Simulation summary

Compound; Symmetry; Theory; Result; measured
C7H7CaNO6; C2/c; r2SCAN+rVV10; "energy above the hull (EAH) 149 meV per atom; cohesive energy 5.18 eV/atom; mass density 1.80 g/cc"; -
SrPb(OH)2Br2; Cm; r2SCAN shifted to the HSE06 gap+SOC; "long-wavelength refractive index 1.96; high-frequency dielectric constant 3.84; n(589 nm) 2.03; static electronic birefringence 0.108; double refraction for 589 nm light 0.136; Abbe no. 19"; -
C26H36N2O10Zn; C2; r2SCAN+rVV10; "magnitude of the Zn quadrupole coupling constant 18.3 MHz; highest-frequency Zn NQR line 4.97 MHz"; -
SmAu2In; Fm-3m; DFT (r2SCAN); "optical absorption per unit volume of a small spherical particle in water between 400 and 700 nm 27 μm²/μm³; optical absorption per unit volume of a small spherical particle in water between 700 and 1350 nm 3.0 μm²/μm³"; -
post-perovskite magnesium metagermanate; -; r2SCAN shifted to the HSE06 gap; "long-wavelength refractive index 1.86; high-frequency dielectric constant 3.46; n(589 nm) 1.88; static electronic birefringence 0.048; double refraction for 589 nm light 0.048; Abbe no. 54"; MgGeO3 (phase not stated): refractive index = 1.759 (at 589 nm, greatest principal value)
Ti3VRh12; P4/mmm; DFT (r2SCAN); "R(450 nm) 71 %; R(550 nm) 69 %; R(633 nm) 67 %; R(650 nm) 67 %"; -
rubidium potassium bismuth bromide (Rb2KBiBr6); P2_1/c; r2SCAN+rVV10; "occupation n_4p per Rb atom 6.0; mean energy of the filled rubidium 4p states measured from the valence band edge -9.11 eV; occupation n_3p per K atom 6.0; mean energy of the filled potassium 3p states measured from the valence band edge -11.90 eV; occupation n_6s per Bi atom 2.0; mean energy of the filled bismuth 6s states measured from the valence band edge -9.05 eV"; -
Y-Zn-Al compound Y2Zn3Al; Cm; DFT (r2SCAN); "colour parameter L* 76; a* coordinate in CIELAB color space 3; b* (CIELAB color) 6; CIE 1976 a,b chroma 6"; -
Bi2BrF5; Immm; DFT (r2SCAN); "avg. Bader charge (Bi) 2.22 e; avg. Bader charge (Br) -0.62 e; avg. Bader charge (F) -0.76 e"; -
yttrium scandium tin carbide (YSc2SnC); P4/mmm; DFT (r2SCAN); "real permittivity ε′ at 633 nm 8.0; imaginary dielectric function ε_2(633 nm) 17"; -
Cu2ZnTeO6; C2/c; hybrid DFT (HSE06); "computed smallest direct gap 3.20 eV; computed E_g^SOC 3.15 eV"; -
sodium thallium protactinium telluride (NaTl2PaTe4); P2/m; r2SCAN+rVV10; energy separation between the two highest valence bands 0.52 eV; -